{"formula": "monoclinic HfS3Se3Ti2", "sg": "Cm", "xc": "HSE06+D3", "mean distance from Ti to its 6 nearest neighbours [Å]": 2.486}